Computed values

In11S16 (indium sulfide) in R-3m, No. 166 / GGA-PBEsol / net spin moment 0.00 μ_B/atom
Ti4Be5Si3 in P2 / r²SCAN / net spin moment 0.00 μ_B/atom
Pb4MgS5 (lead magnesium sulfide) in C2/m, No. 12 / r²SCAN+rVV10 / net spin moment 0.00 μ_B/atom
Mg4NiO5 (magnesium nickel oxide) in R-3m, No. 166 / r²SCAN+U (remark: the magnetic order is undecided) / net spin moment 0.07 μ_B/atom
rock-salt ScN in Fm-3m, No. 225 / r²SCANh / net spin moment 0.00 μ_B/atom
Gd2SbO2 in Cmce, No. 64 / r²SCAN / net spin moment 0.00 μ_B/atom
La2HfO5 (lanthanum hafnium oxide) in Pnma, No. 62 / HSE / net spin moment 0.00 μ_B/atom
Mg2IrTcO6 (magnesium iridium technetium oxide) in R3, No. 146 / r²SCAN (remark: the magnetic order is undecided) / net spin moment 0.20 μ_B/atom
CsBaVO4 (cesium barium vanadium oxide) in Pnma, No. 62 / r²SCAN / net spin moment 0.00 μ_B/atom
SrAl2Ge2 (strontium aluminum germanide) in P-3m1, No. 164 / r²SCAN+rVV10 / net spin moment 0.00 μ_B/atom
NaTl-type LiAl / r²SCAN / net spin moment 0.00 μ_B/atom
CoOs2As6 (cobalt osmium arsenide) in P-1, No. 2 / r²SCAN / net spin moment 0.00 μ_B/atom
LiCaN (lithium calcium nitride) in Pna21, No. 33 / r²SCAN / net spin moment 0.00 μ_B/atom
Li4Ag3Fe2Cr3O16 in Cm, No. 8 / r²SCAN+U (remark: the magnetic order is undecided) / net spin moment 0.04 μ_B/atom
VB2O4 in C2/c, No. 15 / r²SCAN / net spin moment 0.00 μ_B/atom
Os2TiAl in P4/mmm / r²SCAN / net spin moment 0.00 μ_B/atom